Q: What does DFT (PBEsol) give for MnFeAl4 (P4/mmm)?
A: The density of states within about 0.4 eV of the Fermi level is 0.524 states/eV per atom, the spin polarisation near the Fermi level is -44.08 % and the largest spin moment on one atom is 1.077 μB.

Q: What does DFT (PBEsol) give for a neutral Pt antisite on the Y site (Pt_Y) in tetragonal Y₂Pt₃AlSi₄ (P-4m2) (30 atoms/cell)?
A: The density of states within about 0.4 eV of the Fermi level is 0.307 states/eV per atom.

Q: What does r2SCAN+SOC give for a Nb-on-Hf substitution (Nb_Hf) (next to 12 Al, 1 Hf and 3 Ti) in rhombohedral Hf₃TiAl₈ (R3m) (on 1 of 12 sublattice sites)?
A: The density of states within about 0.4 eV of the Fermi level is 0.396 states/eV per atom.

Task: estimate the HSE06 hybrid DFT result for a vanadium-on-Ta substitution in tetragonal TaWMo₃ (I4mm) (with 20% vanadium).
Answer: density of states within about 0.4 eV of the Fermi level 0.325 states/eV per atom